DFT results

## bcc W(100) surface with randomly deposited N at a coverage of 8.1 atoms/nm² after annealing, 2-sample average, 161 Å² lateral cell
r2SCAN results
remark: the bare face reconstructs in this cell
mean W-N bond length between added atoms and the substrate: 2.13 Å